Relaxed structures from a DFT study of Ge on Al's site in InAl3P4 (P-43m)

They can include metastable forms and reference structures, such as a clean host or a free molecule. Learned potentials proposed many of the starting structures, and made any amorphous part.

A periodic cell (Al17GeIn6P24, charge +1), relaxed in r2SCAN:
48
Lattice="-5.5794 -5.5794 5.5794 -5.5794 5.5794 5.5794 -5.5794 0 -11.1589" pbc="T T T"
P -7.018 1.459 -7.03
P -9.705 4.126 -7.032
Al -8.372 -2.754 -5.59
In -5.548 -0.009 -5.562
Al -8.369 2.825 -5.568
P -9.724 -4.123 -4.13
P -12.594 -1.455 -4.124
P -7.036 -1.453 -4.127
P -9.701 1.46 -4.135
Ge -11.16 -2.791 -2.79
Al -13.952 0.007 -2.763
Al -8.369 0.006 -2.815
Al -2.791 -0.005 -2.789
Al -11.159 2.792 -2.789
Al -5.59 2.788 -2.768
P -7.033 -4.119 -1.456
P -9.726 -1.455 -1.455
P -4.122 -1.459 -1.459
P -7.049 1.439 -1.45
P -12.621 1.462 -1.445
P -9.705 4.112 -1.449
Al -8.369 -2.817 0.008
In -11.182 0.015 0.021
In -5.575 -0.006 -0.004
In -0.035 -0.013 -0.018
Al -8.366 2.782 0.008
P -7.041 -1.458 1.442
P -9.71 -4.116 1.473
P -12.623 -1.442 1.476
P -9.698 1.446 1.457
P -4.129 1.461 1.456
P -7.039 4.12 1.459
Al -5.572 -2.791 2.768
Al -13.955 0.001 2.827
Al -8.371 -0.015 2.789
Al -2.787 0.001 2.753
Al -11.152 2.788 2.787
Al -5.588 2.787 2.793
P -7.03 -4.117 4.107
P -9.699 -1.459 4.138
P -4.118 -1.442 4.104
P -7.045 1.447 4.122
Al -8.371 -2.818 5.571
In -11.165 -0.007 5.583
In -5.562 0.015 5.556
Al -8.376 2.782 5.573
P -9.693 1.439 7.03
P -7.037 4.111 7.031

A periodic cell (Al17GeIn6P24, charge -1), relaxed in r2SCAN:
48
Lattice="-5.5794 -5.5794 5.5794 -5.5794 5.5794 5.5794 -5.5794 0 -11.1589" pbc="T T T"
In -5.58 -0.004 -11.15
P -9.721 -1.494 -7.001
P -7.133 1.376 -6.984
Al -8.335 -2.814 -5.573
In -5.577 -0.004 -5.596
Al -8.403 2.766 -5.585
P -9.603 -4.208 -4.179
P -7.017 -1.453 -4.118
P -9.715 1.447 -4.108
Ge -11.159 -2.773 -2.794
Al -5.577 -2.79 -2.785
Al -8.33 0.021 -2.779
Al -2.79 -0.002 -2.788
Al -11.162 2.793 -2.791
P -7.023 -4.132 -1.456
P -4.127 -1.454 -1.45
P -12.606 1.445 -1.473
P -7.005 1.488 -1.464
P -9.688 4.123 -1.473
P -9.566 -1.383 -1.383
Al -8.326 -2.777 0.014
In -11.142 -0.01 -0.014
In -5.596 -0.001 0
Al -8.366 2.794 -0.01
P -9.685 -4.132 1.438
P -12.597 -1.491 1.42
P -1.471 -1.451 1.469
P -7.025 -1.442 1.493
P -4.141 1.444 1.459
P -9.704 1.472 1.451
P -7.033 4.128 1.45
Al -11.138 -2.789 2.75
Al -5.605 -2.787 2.83
Al -13.903 -0.025 2.765
Al -8.371 0.023 2.791
Al -2.836 -0.025 2.815
Al -5.589 2.786 2.786
P -7.059 -4.129 4.146
P -9.716 -1.446 4.086
P -7.04 1.469 4.134
P -4.144 4.118 4.116
Al -8.417 -2.776 5.572
In -11.144 -0.002 5.576
In -5.597 -0.013 5.592
Al -8.377 2.794 5.593
P -7.178 -1.38 6.966
P -9.741 1.488 7.046
Al -8.415 0.02 8.359

A periodic cell (Al17GeIn6P24, atomic moments summing to 0.4 μB), relaxed in r2SCAN with forces of up to 0.11 eV/Å left:
48
Lattice="-5.5794 -5.5794 5.5794 -5.5794 5.5794 5.5794 -5.5794 0 -11.1589" pbc="T T T"
P -7.068 1.423 -7.012
Al -8.355 -2.784 -5.581
In -5.562 -0.006 -5.572
Al -8.382 2.796 -5.578
P -9.668 -4.162 -4.151
P -7.028 -1.458 -4.121
P -9.705 1.456 -4.12
Ge -11.159 -2.788 -2.793
Al -8.354 0.008 -2.798
Al -2.79 -0.003 -2.788
Al -11.158 2.797 -2.791
P -7.031 -4.125 -1.455
P -4.126 -1.454 -1.453
P -12.616 1.458 -1.464
P -7.035 1.463 -1.456
P -9.698 4.12 -1.458
P -9.663 -1.43 -1.428
Al -8.351 -2.797 0.009
In -11.172 0.004 0.002
In -5.586 -0.001 -0.001
In -0.021 -0.007 -0.012
Al -8.369 2.788 0.002
P -9.697 -4.122 1.458
P -12.611 -1.469 1.453
P -1.461 -1.459 1.458
P -7.036 -1.448 1.467
P -9.707 1.457 1.45
P -4.132 1.453 1.459
P -7.037 4.124 1.455
Al -11.154 -2.793 2.786
Al -5.586 -2.79 2.793
Al -13.931 -0.011 2.797
Al -8.371 0.009 2.79
Al -2.807 -0.011 2.783
Al -11.154 2.787 2.794
Al -5.588 2.787 2.788
P -7.045 -4.118 4.123
P -9.705 -1.45 4.113
P -4.127 -1.469 4.126
P -7.037 1.457 4.131
P -4.133 4.119 4.121
Al -8.392 -2.796 5.574
In -11.155 -0.003 5.581
In -5.572 0 5.574
Al -8.374 2.789 5.58
P -7.083 -1.428 7.01
P -9.709 1.464 7.036
Al -8.39 0.008 8.378

A periodic cell (Al17GeIn6P24, charge -1), relaxed in r2SCAN with forces of up to 0.11 eV/Å left:
48
Lattice="-5.5794 -5.5794 5.5794 -5.5794 5.5794 5.5794 -5.5794 0 -11.1589" pbc="T T T"
P -7.068 1.448 -7.035
Al -8.369 -2.764 -5.627
Al -8.383 2.812 -5.609
In -5.624 -0.041 -5.549
P -9.636 -4.174 -4.227
P -9.715 1.46 -4.174
P -7.063 -1.488 -4.096
P -12.611 -1.511 -4.048
Al -2.794 0.022 -2.787
Al -8.367 0.05 -2.824
Al -11.152 2.773 -2.806
Ge -10.36 -3.544 -2.047
P -7.018 -4.123 -1.457
P -4.13 -1.439 -1.461
P -12.635 1.461 -1.49
P -7.026 1.473 -1.47
P -9.719 4.106 -1.459
P -9.637 -1.355 -1.416
Al -8.368 -2.788 0.001
In -11.207 0.018 -0.012
In -5.597 0.003 0
In -0.049 0.005 -0.017
Al -8.377 2.788 -0.01
P -9.715 1.457 1.444
P -4.144 1.472 1.431
P -9.719 -4.131 1.458
P -12.608 -1.475 1.45
P -7.035 -1.452 1.47
P -1.471 -1.451 1.458
P -7.047 4.127 1.46
Al -11.142 -2.784 2.786
Al -5.581 -2.771 2.806
Al -13.942 -0.008 2.786
Al -8.371 0.017 2.787
Al -2.811 0.025 2.769
Al -11.152 2.784 2.798
Al -5.584 2.788 2.795
P -7.063 -4.091 4.131
P -9.707 -1.434 4.111
P -4.138 -1.414 4.121
P -7.046 1.467 4.128
Al -8.357 -2.705 5.617
In -5.675 -0.058 5.634
In -11.16 -0.002 5.582
Al -8.386 2.8 5.574
P -9.729 1.48 7.027
Al -8.37 -0.021 8.293
P -9.728 -1.427 9.69

A periodic cell (Al35GeIn12P48, charge +1), relaxed in r2SCAN:
96
Lattice="5.5794 11.1589 5.5794 5.5794 5.5794 -11.1589 -5.5794 11.1589 -5.5794" pbc="T T T"
P 1.435 18.199 -15.279
Al 2.79 16.728 -13.916
P 1.452 15.271 -12.609
P 4.111 23.766 -12.618
In -0.007 11.165 -11.159
Al 2.796 13.945 -11.149
In 0.032 16.732 -11.139
Al 2.792 19.501 -11.147
P 4.151 9.71 -9.706
P 1.463 12.606 -9.697
P 7.038 12.628 -9.697
P -1.452 15.286 -9.712
P 4.125 15.288 -9.705
P 1.46 18.198 -9.684
P 4.12 20.864 -9.716
Al -0.006 8.374 -8.368
Ge 5.58 8.372 -8.368
Al 0.001 13.949 -8.361
Al 5.581 13.963 -8.367
Al 2.795 16.731 -8.357
Al 0.002 19.532 -8.354
Al 5.58 19.528 -8.369
Al 2.79 22.309 -8.366
Al 5.581 25.096 -8.37
Al 2.787 11.167 -8.339
P 4.143 7.043 -7.038
P 1.453 9.707 -7.032
P 7.007 9.707 -7.03
P -1.473 12.618 -7.031
P 4.118 12.633 -7.038
P 1.451 15.284 -7.027
P 7.036 15.288 -7.031
P 4.117 18.206 -7.037
P 1.456 20.865 -7.028
P 7.04 20.865 -7.023
P 4.116 23.778 -7.041
Al 2.79 2.791 -5.582
Al -2.791 8.371 -5.579
Al 2.788 8.403 -5.567
In 0 11.175 -5.574
In 5.55 11.191 -5.559
Al 8.364 13.944 -5.585
Al -2.786 13.981 -5.587
Al 2.788 13.96 -5.569
In 5.575 16.747 -5.585
In 11.126 16.733 -5.599
In 0.002 16.754 -5.58
Al 2.786 19.53 -5.573
Al 8.367 19.503 -5.587
P 1.466 7.04 -4.134
P -1.466 9.719 -4.127
P 4.13 9.708 -4.114
P 1.461 12.619 -4.118
P 7.045 12.615 -4.119
P -1.452 15.285 -4.124
P 4.133 15.29 -4.124
P 9.707 15.272 -4.129
P 1.459 18.197 -4.114
P 7.038 18.202 -4.119
P 4.125 20.866 -4.124
Al 2.796 5.583 -2.795
Al 0.003 8.38 -2.795
Al 2.79 11.165 -2.781
Al 0.007 13.952 -2.788
Al 5.586 13.957 -2.789
Al 2.791 16.735 -2.789
Al 8.37 16.73 -2.821
Al -0.007 19.527 -2.792
Al 2.785 22.312 -2.791
P 1.452 4.13 -1.465
P -1.462 7.041 -1.465
P 4.116 7.041 -1.459
P 1.454 9.709 -1.454
P -1.46 12.622 -1.461
P 4.127 12.625 -1.461
P 1.455 15.286 -1.454
P 7.049 15.3 -1.456
P 4.117 18.202 -1.461
P 1.448 20.866 -1.447
In 0.029 5.612 -0.02
Al 2.793 8.378 -0.002
In 0.004 11.167 0.005
In 5.579 11.168 0
Al 2.793 13.951 -0.003
In 0.005 16.744 -0.002
In 5.574 16.747 -0.007
P 4.127 15.287 1.449
P 4.126 9.708 1.453
P 1.461 12.623 1.457
P 7.043 12.618 1.457
P 1.463 18.195 1.458
Al 2.793 5.584 2.764
Al 2.784 11.154 2.781
Al 5.582 13.953 2.775
Al 2.791 16.731 2.787
P 4.118 12.624 4.104

A periodic cell (Al35GeIn12P48, charge -1), relaxed in r2SCAN:
96
Lattice="5.5794 11.1589 5.5794 5.5794 5.5794 -11.1589 -5.5794 11.1589 -5.5794" pbc="T T T"
Al 0.002 13.961 -13.949
P 4.106 12.597 -12.594
P 1.45 15.31 -12.623
In 0.003 11.165 -11.166
Al 2.781 13.955 -11.17
In -0.038 16.755 -11.169
Al 2.809 19.545 -11.164
In 5.577 22.327 -11.156
In 5.577 11.137 -11.131
P 4.058 9.73 -9.719
P 1.459 12.625 -9.718
P -1.461 15.275 -9.704
P 4.127 15.281 -9.713
P 1.456 18.201 -9.725
P 4.137 20.862 -9.691
P 7.038 23.773 -9.696
Al -2.776 11.151 -8.373
Al 2.772 11.156 -8.377
Al 5.58 13.945 -8.371
Al 0.015 13.953 -8.401
Al 2.786 16.736 -8.389
Al 8.375 16.728 -8.359
Al 5.582 19.52 -8.368
Al 2.788 22.314 -8.369
Al 8.366 22.306 -8.364
Ge 5.589 8.27 -8.34
P -1.42 12.62 -7.091
P 1.438 9.705 -7.031
P 7.13 9.777 -7.009
P 4.119 12.612 -7.046
P 1.463 15.283 -7.048
P 7.033 15.277 -7.029
P 4.113 18.19 -7.047
P 9.7 18.194 -7.027
P 1.452 20.858 -7.038
P 7.025 20.852 -7.041
P 4.122 23.779 -7.043
P 3.916 6.958 -6.923
In 0.002 5.572 -5.571
In -5.549 11.17 -5.579
In -0.025 11.158 -5.586
In 5.587 11.152 -5.599
Al -2.722 13.943 -5.625
Al 2.786 13.936 -5.589
Al 8.379 13.956 -5.566
In 0.018 16.745 -5.588
In 5.568 16.735 -5.582
Al 2.794 19.527 -5.583
Al 8.354 19.527 -5.572
Al 2.784 25.096 -5.576
Al 2.712 8.355 -5.531
P -3.95 12.557 -4.241
P 1.418 7.018 -4.07
P -1.431 9.665 -4.121
P 4.118 9.698 -4.137
P 1.45 12.606 -4.13
P 7.034 12.612 -4.121
P -1.434 15.294 -4.132
P 4.119 15.267 -4.13
P 9.705 15.307 -4.115
P 1.474 18.192 -4.124
P 7.02 18.181 -4.121
P 4.132 20.859 -4.135
Al 0 2.785 -2.781
Al 2.787 5.564 -2.784
Al -0.019 8.339 -2.755
Al 5.578 8.366 -2.803
Al -2.751 11.139 -2.822
Al 2.777 11.136 -2.799
Al 0.003 13.946 -2.796
Al 5.557 13.915 -2.787
Al 2.794 16.723 -2.789
Al 8.307 16.703 -2.758
Al -2.75 16.761 -2.783
Al 0.03 19.54 -2.792
Al 5.578 19.523 -2.788
P 4.126 7.037 -1.463
P -1.45 12.614 -1.465
P 4.098 12.592 -1.458
P -1.427 18.231 -1.456
P 4.125 18.181 -1.459
P 1.474 20.856 -1.459
P 1.458 4.116 -1.449
P 1.453 9.692 -1.449
P 6.991 15.233 -1.447
P 1.451 15.282 -1.449
Al 2.792 8.361 0.003
In 0.003 11.162 -0.005
In 5.58 11.161 -0.001
Al 2.785 13.941 0.003
Al 2.798 19.515 0.002
P 1.463 7.035 1.461
P 4.131 9.701 1.455
P 1.462 12.606 1.462
P 7.035 12.608 1.464
P 4.119 15.272 1.458

A periodic cell (Al35GeIn12P48, atomic moments summing to 0.5 μB), relaxed in r2SCAN:
96
Lattice="5.5794 11.1589 5.5794 5.5794 5.5794 -11.1589 -5.5794 11.1589 -5.5794" pbc="T T T"
Al 0.001 13.953 -13.949
P 4.114 12.612 -12.614
P 1.457 15.286 -12.613
In -0.002 11.168 -11.159
Al 2.79 13.947 -11.158
In -0.002 16.742 -11.16
Al 2.797 19.526 -11.155
P 4.092 9.736 -9.725
P 1.457 12.622 -9.704
P -1.454 15.284 -9.707
P 4.127 15.284 -9.709
P 1.46 18.193 -9.704
P 7.039 18.191 -9.697
P 4.126 20.864 -9.703
P 7.04 23.775 -9.695
Ge 5.579 8.339 -8.368
Al -0.001 8.37 -8.367
Al 2.773 11.164 -8.366
Al 5.579 13.949 -8.372
Al 0.004 13.954 -8.379
Al 2.789 16.731 -8.371
Al 0.001 19.525 -8.371
Al 5.58 19.526 -8.37
Al 2.786 22.312 -8.367
P -1.445 12.617 -7.061
P 4.05 7.014 -6.996
P 1.453 9.703 -7.032
P 7.069 9.738 -7.02
P 4.117 12.618 -7.045
P 1.455 15.28 -7.034
P 7.032 15.28 -7.031
P 4.117 18.196 -7.044
P 9.698 18.196 -7.037
P 1.451 20.86 -7.032
P 7.029 20.863 -7.035
P 4.116 23.78 -7.043
Al 2.789 2.789 -5.577
In 0.001 5.588 -5.581
Al -2.79 8.368 -5.577
Al 2.758 8.371 -5.555
In -0.01 11.162 -5.581
In 5.573 11.169 -5.58
Al 2.787 13.945 -5.579
Al 8.37 13.948 -5.577
Al -2.757 13.952 -5.605
In 0.002 16.74 -5.581
In 5.576 16.743 -5.579
Al 2.79 19.526 -5.579
Al 8.36 19.525 -5.583
P -4.05 12.595 -4.166
P 1.448 7.028 -4.103
P -1.444 9.69 -4.125
P 4.127 9.7 -4.13
P 1.458 12.61 -4.123
P 7.038 12.616 -4.119
P -1.451 15.279 -4.125
P 4.125 15.278 -4.128
P 9.703 15.289 -4.125
P 1.461 18.193 -4.122
P 7.038 18.197 -4.117
P 4.127 20.861 -4.128
Al 0 2.789 -2.79
Al 2.792 5.572 -2.79
Al -0.003 8.359 -2.78
Al -2.771 11.14 -2.793
Al 2.787 11.147 -2.793
Al 0.004 13.945 -2.791
Al 5.572 13.94 -2.788
Al -2.768 16.747 -2.795
Al 2.79 16.73 -2.791
Al 8.346 16.72 -2.786
Al 0.01 19.534 -2.793
Al 2.792 22.312 -2.791
P 1.456 4.122 -1.454
P 4.12 7.037 -1.461
P 1.454 9.698 -1.454
P -1.464 12.619 -1.465
P 4.109 12.611 -1.461
P 1.454 15.281 -1.452
P -1.45 18.21 -1.461
P 4.115 18.198 -1.463
P 1.458 20.863 -1.453
P 7.02 15.268 -1.45
In 0.004 0.006 -0.001
In 0.009 5.588 -0.003
Al 2.791 8.368 -0.001
In 0.002 11.163 -0.005
In 5.579 11.168 0
Al 2.789 13.946 0.003
In 0.001 16.746 0
P 1.464 7.036 1.463
P 4.128 9.702 1.451
P 7.04 12.616 1.462
P 4.128 15.283 1.451
Al 2.791 11.15 2.791
Al 2.791 16.731 2.79

A periodic cell (Al17GeIn6P24, charge +1), relaxed in HSE06:
48
Lattice="-5.5794 -5.5794 5.5794 -5.5794 5.5794 5.5794 -5.5794 0 -11.1589" pbc="T T T"
P -7.011 1.467 -7.039
P -9.703 4.125 -7.032
Al -8.371 -2.758 -5.589
In -11.136 0.01 -5.598
In -5.554 -0.012 -5.568
Al -8.37 2.822 -5.568
P -9.728 -4.113 -4.118
P -12.593 -1.459 -4.118
P -7.038 -1.451 -4.127
P -9.7 1.46 -4.132
Ge -11.161 -2.785 -2.791
Al -13.956 0.01 -2.767
Al -8.367 0.009 -2.812
Al -2.792 -0.004 -2.79
Al -11.162 2.793 -2.789
Al -5.586 2.786 -2.773
P -7.034 -4.123 -1.451
P -9.728 -1.462 -1.461
P -4.122 -1.46 -1.458
P -9.705 4.115 -1.452
P -7.048 1.444 -1.449
P -12.622 1.459 -1.445
Al -8.367 -2.815 0.011
In -11.182 0.011 0.017
In -5.578 -0.009 -0.008
In -0.025 -0.01 -0.014
Al -8.37 2.782 0.009
P -7.039 -1.455 1.444
P -9.712 -4.123 1.464
P -12.621 -1.444 1.472
P -9.705 1.444 1.456
P -4.129 1.455 1.453
P -7.039 4.122 1.457
Al -5.577 -2.793 2.773
Al -13.951 0.001 2.823
Al -8.37 -0.01 2.79
Al -2.788 0.002 2.756
Al -11.156 2.787 2.789
Al -5.587 2.787 2.789
P -7.031 -4.123 4.116
P -9.7 -1.458 4.135
P -4.118 -1.444 4.107
P -7.037 1.444 4.126
Al -8.375 -2.815 5.571
In -11.162 -0.009 5.584
Al -8.372 2.782 5.573
P -9.696 1.444 7.029
P -7.035 4.118 7.03

A periodic cell (Al17GeIn6P24, charge -1), relaxed in HSE06:
48
Lattice="-5.5794 -5.5794 5.5794 -5.5794 5.5794 5.5794 -5.5794 0 -11.1589" pbc="T T T"
P -7.045 -1.447 -9.69
P -9.723 -1.5 -6.999
P -7.133 1.369 -6.987
Al -8.338 -2.822 -5.571
In -5.581 -0.004 -5.586
Al -8.4 2.757 -5.586
In -11.156 5.574 -5.577
P -9.603 -4.216 -4.174
P -7.018 -1.465 -4.116
P -9.714 1.445 -4.104
Ge -11.161 -2.765 -2.796
Al -5.576 -2.791 -2.779
Al -8.324 0.021 -2.778
Al -2.79 -0.003 -2.788
Al -11.159 2.793 -2.791
P -7.025 -4.135 -1.455
P -12.605 1.448 -1.478
P -7.003 1.49 -1.462
P -9.695 4.131 -1.468
P -4.126 -1.452 -1.445
P -9.56 -1.379 -1.377
Al -8.318 -2.771 0.017
In -11.145 -0.008 -0.015
In -5.597 -0.001 0.002
Al -8.37 2.795 -0.012
P -9.677 -4.13 1.436
P -12.594 -1.5 1.418
P -9.711 1.474 1.448
P -7.035 4.129 1.445
P -7.021 -1.439 1.502
P -4.142 1.445 1.459
Al -11.136 -2.794 2.748
Al -5.605 -2.791 2.831
Al -13.898 -0.031 2.763
Al -8.372 0.031 2.79
Al -2.841 -0.03 2.816
Al -5.59 2.789 2.782
P -7.063 -4.128 4.146
P -9.719 -1.443 4.077
P -7.035 1.473 4.133
P -4.141 4.112 4.115
Al -8.426 -2.773 5.567
In -11.141 -0.002 5.575
In -5.596 -0.01 5.591
Al -8.372 2.796 5.594
P -7.19 -1.373 6.958
P -9.74 1.492 7.044
Al -8.42 0.023 8.359

A periodic cell (Al17GeIn6P24, net moment 1 μB), relaxed in HSE06:
48
Lattice="-5.5794 -5.5794 5.5794 -5.5794 5.5794 5.5794 -5.5794 0 -11.1589" pbc="T T T"
P -7.08 1.414 -7.006
Al -8.359 -2.79 -5.58
In -5.57 -0.009 -5.578
Al -8.387 2.791 -5.575
P -9.677 -4.158 -4.149
P -7.029 -1.459 -4.122
P -9.709 1.453 -4.117
Ge -11.163 -2.785 -2.785
Al -8.347 0.015 -2.794
Al -2.793 -0.002 -2.792
Al -11.162 2.793 -2.791
P -7.031 -4.129 -1.455
P -4.124 -1.455 -1.453
P -12.613 1.453 -1.46
P -7.023 1.468 -1.46
P -9.7 4.124 -1.461
P -9.647 -1.416 -1.424
Al -8.348 -2.788 0.007
In -11.16 0.004 0.001
In -5.586 -0.003 -0.005
In -0.014 -0.008 -0.006
Al -8.368 2.789 -0.004
P -9.697 -4.125 1.446
P -12.609 -1.464 1.444
P -7.037 4.127 1.449
P -7.028 -1.451 1.467
P -1.464 -1.454 1.459
P -9.704 1.46 1.453
P -4.134 1.451 1.454
Al -11.151 -2.788 2.775
Al -5.59 -2.795 2.801
Al -13.933 -0.009 2.79
Al -8.368 0.008 2.787
Al -2.815 -0.011 2.788
Al -11.155 2.788 2.793
Al -5.589 2.788 2.784
P -7.048 -4.126 4.13
P -9.706 -1.451 4.108
P -4.132 -1.472 4.13
P -7.036 1.458 4.127
P -4.133 4.119 4.12
Al -8.392 -2.791 5.573
In -11.152 -0.005 5.577
In -5.575 -0.001 5.574
Al -8.372 2.788 5.583
P -7.086 -1.423 7.004
P -9.715 1.462 7.037
Al -8.391 0.01 8.374

A periodic cell (Al17GeIn6P24, charge +1), relaxed in DD-RSH-CAM with forces of up to 0.10 eV/Å left:
48
Lattice="-5.5794 -5.5794 5.5794 -5.5794 5.5794 5.5794 -5.5794 0 -11.1589" pbc="T T T"
P -7.018 1.459 -7.03
P -9.705 4.126 -7.032
Al -8.372 -2.754 -5.59
In -5.548 -0.009 -5.562
Al -8.369 2.825 -5.568
P -9.724 -4.123 -4.13
P -12.594 -1.455 -4.124
P -7.036 -1.453 -4.127
P -9.701 1.46 -4.135
Ge -11.16 -2.791 -2.79
Al -13.952 0.007 -2.763
Al -8.369 0.006 -2.815
Al -2.791 -0.005 -2.789
Al -11.159 2.792 -2.789
Al -5.59 2.788 -2.768
P -7.033 -4.119 -1.456
P -9.726 -1.455 -1.455
P -4.122 -1.459 -1.459
P -7.049 1.439 -1.45
P -12.621 1.462 -1.445
P -9.705 4.112 -1.449
Al -8.369 -2.817 0.008
In -11.182 0.015 0.021
In -5.575 -0.006 -0.004
In -0.035 -0.013 -0.018
Al -8.366 2.782 0.008
P -7.041 -1.458 1.442
P -9.71 -4.116 1.473
P -12.623 -1.442 1.476
P -9.698 1.446 1.457
P -4.129 1.461 1.456
P -7.039 4.12 1.459
Al -5.572 -2.791 2.768
Al -13.955 0.001 2.827
Al -8.371 -0.015 2.789
Al -2.787 0.001 2.753
Al -11.152 2.788 2.787
Al -5.588 2.787 2.793
P -7.03 -4.117 4.107
P -9.699 -1.459 4.138
P -4.118 -1.442 4.104
P -7.045 1.447 4.122
Al -8.371 -2.818 5.571
In -11.165 -0.007 5.583
In -5.562 0.015 5.556
Al -8.376 2.782 5.573
P -9.693 1.439 7.03
P -7.037 4.111 7.031

A periodic cell (Al17GeIn6P24, charge -1), relaxed in DD-RSH-CAM:
48
Lattice="-5.5794 -5.5794 5.5794 -5.5794 5.5794 5.5794 -5.5794 0 -11.1589" pbc="T T T"
P -7.048 -1.448 -9.687
P -9.719 -1.504 -7.002
P -7.13 1.375 -6.994
Al -8.338 -2.821 -5.569
In -5.578 -0.003 -5.586
Al -8.4 2.758 -5.588
P -9.605 -4.211 -4.168
P -7.018 -1.465 -4.115
P -9.71 1.448 -4.102
Ge -11.16 -2.763 -2.797
Al -8.324 0.019 -2.779
Al -2.79 -0.002 -2.788
Al -11.159 2.794 -2.791
P -7.025 -4.133 -1.456
P -12.608 1.451 -1.48
P -7.008 1.492 -1.465
P -9.692 4.128 -1.472
P -4.124 -1.453 -1.448
P -9.562 -1.385 -1.383
Al -8.317 -2.772 0.016
In -11.149 -0.009 -0.015
In -5.598 -0.001 0.001
Al -8.37 2.796 -0.011
P -9.675 -4.127 1.438
P -12.597 -1.503 1.421
P -9.71 1.475 1.447
P -7.036 4.129 1.447
P -7.025 -1.441 1.505
P -4.142 1.447 1.462
Al -11.137 -2.794 2.749
Al -5.605 -2.791 2.831
Al -13.897 -0.031 2.764
Al -8.372 0.033 2.79
Al -2.842 -0.029 2.816
Al -11.154 2.788 2.8
Al -5.592 2.789 2.783
P -7.066 -4.124 4.145
P -9.714 -1.446 4.073
P -7.037 1.473 4.135
P -4.14 4.109 4.113
Al -8.427 -2.774 5.569
In -11.139 -0.002 5.575
In -5.593 -0.012 5.591
Al -8.373 2.797 5.594
In -5.58 5.574 5.581
P -7.189 -1.38 6.965
P -9.737 1.494 7.046
Al -8.421 0.022 8.361

A periodic cell (Al17GeIn6P24, net moment 1 μB), relaxed in DD-RSH-CAM:
48
Lattice="-5.5794 -5.5794 5.5794 -5.5794 5.5794 5.5794 -5.5794 0 -11.1589" pbc="T T T"
P -7.079 1.417 -7.009
Al -8.359 -2.789 -5.579
In -11.151 -0.001 -5.585
In -5.568 -0.01 -5.578
Al -8.387 2.791 -5.576
P -9.677 -4.155 -4.146
P -7.03 -1.46 -4.12
P -9.707 1.455 -4.115
Ge -11.162 -2.784 -2.785
Al -8.347 0.014 -2.794
Al -2.793 -0.002 -2.792
Al -11.163 2.794 -2.791
P -7.032 -4.127 -1.457
P -4.122 -1.457 -1.455
P -12.616 1.456 -1.461
P -7.026 1.47 -1.462
P -9.697 4.121 -1.464
P -9.647 -1.42 -1.427
Al -8.348 -2.788 0.006
In -11.162 0.003 0.002
In -5.587 -0.003 -0.006
In -0.016 -0.009 -0.007
Al -8.368 2.789 -0.004
P -9.695 -4.122 1.448
P -12.612 -1.466 1.446
P -7.031 -1.452 1.469
P -1.467 -1.456 1.462
P -9.702 1.461 1.453
P -4.133 1.453 1.456
P -7.039 4.126 1.451
Al -11.151 -2.788 2.776
Al -5.589 -2.796 2.8
Al -13.933 -0.009 2.79
Al -8.368 0.009 2.787
Al -2.815 -0.011 2.788
Al -11.155 2.788 2.793
Al -5.59 2.788 2.785
P -7.051 -4.123 4.128
P -9.703 -1.454 4.105
P -4.129 -1.476 4.127
P -7.038 1.459 4.128
P -4.132 4.116 4.118
Al -8.392 -2.792 5.574
In -11.151 -0.005 5.577
Al -8.373 2.788 5.583
P -7.086 -1.426 7.008
P -9.712 1.463 7.039
Al -8.391 0.009 8.375
